{"compound": "Zn4Na2KCsP4", "space_group": "I4mm, #107", "method": "HSE", "theoretical direct band gap [eV]": 1.187}